Computed values

Nb6Ni7 (R-3m), (10-11) surface, 4.1 Å film; PBEsol; surface formation energy 2.8 J/m2
HfNb<sub>2</sub>WN<sub>4</sub> (P-6m2), neutral vacancy on the W sublattice, cell size N<sub>atoms</sub> = 32; HSE06; electronic DOS in a window of about ±0.4 eV centered on the Fermi energy 0.220 states/eV per atom
CsRbIn<sub>2</sub>As<sub>2</sub>O (Cm); PBEsol; isotropic shear modulus μ (Hill approximation) 16.85 GPa; VRH Young's modulus 41.78 GPa; energy of mixing ΔE<sub>mix</sub> (reference states: Cs<sub>2</sub>In<sub>2</sub>As<sub>2</sub>O and Rb<sub>2</sub>In<sub>2</sub>As<sub>2</sub>O, both in space group C2/m) 1.772 meV per atom; polycrystalline Poisson's ratio ν (Hill average) 0.240; longitudinal wave speed c<sub>L</sub> in a polycrystal 3.089 km s⁻¹; transverse wave speed c<sub>T</sub> in a polycrystalline solid 1.807 km s⁻¹
HgZn<sub>2</sub>S<sub>3</sub> (Pmm2), neutral vacancy on the S sublattice (site 3 of 4), 48-atom supercell, elemental reference states; PET-OMat-S (machine-learned potential); ΔE<sub>f</sub> 1.6 eV
Co<sub>2</sub>Pt<sub>3</sub>Ni<sub>4</sub> (100) (C2/m), 10.4 Å slab; PBEsol; electronic DOS in a window of about ±0.2 eV centered on the Fermi energy 1.263 states/eV per atom; spin polarization near the Fermi level -64.48 %; highest spin magnetic moment among all atomic sites 2.036 Bohr magnetons
Ti<sub>4</sub>SnBiN<sub>2</sub> (P-6m2); MACE-MPA-0 (machine-learned potential); isotropic shear modulus μ (Hill approximation) 71.19 GPa; VRH Young's modulus 179.6 GPa; C<sub>11</sub> 228.6 GPa; C<sub>12</sub> 80.51 GPa; C<sub>13</sub> 70.94 GPa; C<sub>33</sub> 226.8 GPa
Cd2Zn2S3Se (P2), neutral Zn vacancy (next to 4 S), 32-atom cell, from the pure elements; r2SCAN (remark: doubtful); ΔE<sub>f</sub> 4.3 eV
Co2NiCu (I-4m2); EAM (force field); volume 11 A^3/atom